Simulation summary

compound  space group  case  functional  result
TiAl2Si  I4/mmm  (112) surface, sites: 1  RPA, on RPBE's structures  RPA adsorption energy of Cl -1.18 eV
Y3ThO6  P2_1/m  -  r2SCAN meta-GGA  bulk elastic modulus 159 GPa